Simulation summary

## amorphous SiO2 with 2.1 OSiMe3 and 2.1 OH per nm², C atom (in C4H13HfO4; bonded to 3 H and O; C-O 1.40 Å; one of 3 alike) of reacted Hf(OMe)4 (turned into C4H13HfO4 (with H from the slab, on O)), coverage 0.69 per nm²
HSE06 ΔSCF on r2SCAN+rVV10 geometries results
remark: not checked against measurements; one small patch, and a learned potential made the glass; the surface is metastable, as it has a lower form; other products may be lower
binding-energy shift of the C 1s photoemission line relative to C attached to 3 H and one O in gaseous tetramethoxyhafnium: -1.37 eV

## clean Cu(111) surface, C atom (in C10H14CuO4; bonded to H and 2 C, and to Cu of the surface) of the adsorbed product of the step Cu(acac)2 → Cu(acac)* + acac*, coverage 1.14 per nm²
PBEsol ΔSCF on r2SCAN+rVV10 geometries results
remark: not checked against measurements; the product may have lower forms
C 1s BE shift from C with 4 bonded H neighbors in CH4 vapor (WF of the adsorbate-free surface added): -2.02 eV

## hydroxylated α-Al2O3(0001) (15.3 bridging OH/nm²), C atom (in C9H24N3Zr; bonded to 3 H and N; one of 3 alike) of the adsorbed product of the step O-H* + Zr(NEtMe)4 → O-Zr(NEtMe)3* + HNEtMe, coverage 0.73 per nm²
HSE06 ΔSCF on r2SCAN+rVV10 geometries results
remark: not checked against measurements; the product may have lower forms
C 1s core-level shift (CLS) vs. gas-phase Zr(NEtMe)4 C bonded to 3 H and N, mean of 4 alike atoms: -1.44 eV

## OH-terminated m-HfO2(-111) (terminal OH: 2.3 nm⁻², bridging OH: 2.3 nm⁻²), C atom (in C10H14IrO4; bonded to 3 H and C; one of 4 alike) of the adsorbed product of the step O-H* + Ir(acac)3 → O-Ir(acac)2* + Hacac, coverage 0.76 per nm²
PBEsol ΔSCF on r2SCAN+rVV10 geometries results
remark: not checked against measurements; the product may have lower forms
core-level C 1s binding-energy shift (relative to C bonded to 3 H and C in gaseous Ir(acac)3): -0.28 eV